Simulation summary

Formula & Space group & Theory & Result \\
\hline
K2CuAuI6 & I4/mmm & r2SCAN & E$_f$ -0.88 eV atom⁻¹ \\
ScAl6BSb8 & P3m1 & SevenNet-l3i5 (machine-learned potential) & K$_0$ 50 GPa \\
MnNa$_2$F$_6$ & No. 162 & PBEsol & density 3.169 g/cm3; average nearest-neighbor distance 1.923 Å; a 5.351 Å; c-axis lattice parameter 4.542 Å; mean distance between the sodium site and the 6 closest atoms 2.307 Å \\
NaYSn2O6 & P4/mmm & PBEsol & conduction-band effective mass 0.23 m₀ \\